Computed values

Crystal  Symmetry  System  Functional  Remark  Result
tetragonal AgAu7Ga2Sb2  I4/mmm  -  r2SCAN  -  near-Fermi-level density of states (DOS, window half-width ≈ 0.4 eV) 0.379 states/eV per atom
rhombohedral Co4Pd(10-11) surface  R-3m  slab thickness = 6.6 Å  r2SCAN  -  magnetization M 1.59 μB/atom
tetragonal Fe4Ge2Y(100) surface  P42/mnm  slab thickness = 3.6 Å  r2SCAN  -  magnetization M 1.28 μB/atom
monoclinic Pt7Sr3Zn2  C2/m  nickel incorporated on the zinc sublattice (Ni_Zn), 1 out of 6  r2SCAN  -  near-Fermi-level density of states (DOS, window half-width ≈ 0.4 eV) 0.493 states/eV per atom
orthorhombic ordered Ga0.75Al0.25P  I212121  neutral vacancy on the phosphorus sublattice (V_P) (next to 4 Ga), 32-atom supercell  MS1  -  largest single-site spin moment (m_max) 0.086 μB
orthorhombic Cu3O6V(100) surface  Cmc21  slab thickness = 7.9 Å  HSEsol  -  ionization potential (IP) 8.09 eV
HfZrSSe3  P3m1  neutral S vacancy (next to 3 Zr), 48-atom cell, from the pure elements  LDA  doubtful: it includes the strain energy of another functional's geometry  ΔE_f 4.28 eV
cubic CuInPdRh  F-43m  -  HSE06  -  near-Fermi-level density of states (DOS, window half-width ≈ 0.4 eV) 0.185 states/eV per atom